| Formula | Space group | Theory | Result |
|---|---|---|---|
| In2Zn2Sr3 | No. 12 | r²SCAN | field gradient Vzz (Zn) 6.42 ×10²¹ V/m²; field gradient's asymmetry (Zn) 0.52; quadrupole coupling size (Zn) 18.9 MHz; highest NQR line (Zn) 5.42 MHz; field gradient Vzz (In) -12.2 ×10²¹ V/m²; field gradient's asymmetry (In) 0.84 |
| CuAg2BaF6 | No. 14 | r2SCAN shifted to the HSE06 gap | onset of direct absorption at 1 per μm 3.78 eV; calculated onset above band gap 0.12 eV; onset of direct absorption at 10 per μm 7.07 eV; direct absorption at 589 nm 0.00 per μm; efficiency of an ideal solar cell 0.5 μm thick by direct absorption 0.3 % |